First-principles data

| Crystal | Symmetry | Theory | Result |
|---|---|---|---|
| VGa | P21/m | r2SCAN meta-GGA | atomic volume 14.4 Å3/atom |
| Sc6IrGe2 | P-62m | r2SCAN meta-GGA | real part of the dielectric function at 633 nm 2.7; imaginary part of the dielectric function at 633 nm 12 |
| H6KRhZn | P312, no. 149 | r2SCAN meta-GGA | convex hull distance ΔE_hull 12 meV atom⁻¹; cohesive energy 2.66 eV per atom; mass density 3.35 g/cm3 |
| HfTi3Zn2 | P4mm | r2SCAN meta-GGA | K0 120 GPa |